formula, space group, system, functional, remark, result, lab value
ZrS₂O₈, "C2/m, No. 12", -, HSE06, -, E_onset (α = 10 μm⁻¹) 5.719 eV; 589 nm reflectivity 7.431 %; refractive index at 589 nm 1.750; extinction coefficient at 589 nm 0.000; refractive index at 193 nm 2.011; extinction coefficient at 193 nm 0.759, -
Mg₂BeSeTe₂, "Imm2, No. 44", biaxially strained by -1.2% in the (010) plane, PBEsol, -, E_onset (α = 10 μm⁻¹) 3.435 eV; 589 nm reflectivity 23.20 %; refractive index at 589 nm 2.858; extinction coefficient at 589 nm 0.039; refractive index at 193 nm 1.631; extinction coefficient at 193 nm 2.417, -
GeS₃, "P2₁/m, No. 11", at 1.5 gigapascals, rev-vdW-DF2, doubtful: so small a gap may close between the k-points, E_onset (α = 10 μm⁻¹) 0.665 eV; 589 nm reflectivity 47.11 %; refractive index at 589 nm 3.055; extinction coefficient at 589 nm 2.581; refractive index at 193 nm 1.585; extinction coefficient at 193 nm 1.674, GeS3 (amorphous) at ambient pressure: refractive index = 2.132 (at 589 nm)
akimotoite (MgSiO₃), -, -, r2SCAN, -, E_onset (α = 10 μm⁻¹) 7.899 eV; 589 nm reflectivity 6.882 %; refractive index at 589 nm 1.711; extinction coefficient at 589 nm 0.000; refractive index at 193 nm 1.880; extinction coefficient at 193 nm 0.000, "MgSiO3 (clinoenstatite, P21/c): refractive index = 1.66 (at 589 nm)"
CN₆O, "Pnma, No. 62", at 4 gigapascals, r²SCANh, -, E_onset (α = 10 μm⁻¹) 4.547 eV; 589 nm reflectivity 11.66 %; refractive index at 589 nm 2.037; extinction coefficient at 589 nm 0.000; refractive index at 193 nm 1.750; extinction coefficient at 193 nm 0.523, -
Zn₂Be₂STe₃, "Pmm2, No. 25", at 1.5 gigapascals, PBEsol, -, E_onset (α = 10 μm⁻¹) 2.870 eV; 589 nm reflectivity 28.08 %; refractive index at 589 nm 3.253; extinction coefficient at 589 nm 0.070; refractive index at 193 nm 1.674; extinction coefficient at 193 nm 2.711, -
NiCeGe, "P6₃/mmc, No. 194", -, r2SCAN, -, E_onset (α = 10 μm⁻¹) 0.435 eV; 589 nm reflectivity 54.34 %; refractive index at 589 nm 2.884; extinction coefficient at 589 nm 3.191; refractive index at 193 nm 2.012; extinction coefficient at 193 nm 2.047, -
HfSn₃S₃Se₅, "P3m1, No. 156", biaxially strained by +2% in the (0001) plane, LDA, -, E_onset (α = 10 μm⁻¹) 1.541 eV; 589 nm reflectivity 41.33 %; refractive index at 589 nm 4.058; extinction coefficient at 589 nm 1.444; refractive index at 193 nm 1.469; extinction coefficient at 193 nm 2.450, -
cubic ScK₃F₆, "Fm3̄m, No. 225", -, HSE06, -, E_onset (α = 10 μm⁻¹) 9.797 eV; 589 nm reflectivity 2.476 %; refractive index at 589 nm 1.373; extinction coefficient at 589 nm 0.000; refractive index at 193 nm 1.445; extinction coefficient at 193 nm 0.000, -
K2HfBr5I, I4mm, on the lattice of Tl2HfBr5I, HSE06, -, E_onset (α = 10 μm⁻¹) 4.006 eV; 589 nm reflectivity 10.94 %; refractive index at 589 nm 1.988; extinction coefficient at 589 nm 0.000; refractive index at 193 nm 2.168; extinction coefficient at 193 nm 0.400, -
BaLi₂SiO₄, "I4̄2m, No. 121", biaxially strained by -2% in the (100) plane, B3PW91, -, E_onset (α = 10 μm⁻¹) 8.004 eV; 589 nm reflectivity 6.656 %; refractive index at 589 nm 1.695; extinction coefficient at 589 nm 0.000; refractive index at 193 nm 1.894; extinction coefficient at 193 nm 0.000, -
BiAlO₃, "C2/m, No. 12", "+2% equibiaxial strain in (001), other strain components zero", PBEsol, -, E_onset (α = 10 μm⁻¹) 3.277 eV; 589 nm reflectivity 19.37 %; refractive index at 589 nm 2.572; extinction coefficient at 589 nm 0.000; refractive index at 193 nm 1.888; extinction coefficient at 193 nm 1.533, -
Tl6WO12, R-3, +6.75% shear strain between [11-20] and [0001], HSE06, -, E_onset (α = 10 μm⁻¹) 2.958 eV; 589 nm reflectivity 21.69 %; refractive index at 589 nm 2.735; extinction coefficient at 589 nm 0.140; refractive index at 193 nm 1.719; extinction coefficient at 193 nm 1.329, -
CoCu₂I₄, "Fmm2, No. 42", -, PBEsol, -, E_onset (α = 10 μm⁻¹) 0.797 eV; 589 nm reflectivity 13.73 %; refractive index at 589 nm 1.981; refractive index at 193 nm 2.469; extinction coefficient at 193 nm 1.388, -
PbS₂O₈, "C2/m, No. 12", -, r²SCAN+rVV10, -, E_onset (α = 10 μm⁻¹) 2.045 eV; 589 nm reflectivity 21.67 %; refractive index at 589 nm 2.606; extinction coefficient at 589 nm 0.551; refractive index at 193 nm 1.649, -
GeSe2, P41212, +4.5% shear strain between [100] and [001], r2SCAN, -, E_onset (α = 10 μm⁻¹) 2.096 eV; 589 nm reflectivity 34.26 %; refractive index at 589 nm 3.754; extinction coefficient at 589 nm 0.491; refractive index at 193 nm 2.002; extinction coefficient at 193 nm 1.794, "unstrained GeSe2 (phase not stated): refractive index = 3.32 (at 589 nm, greatest principal value)"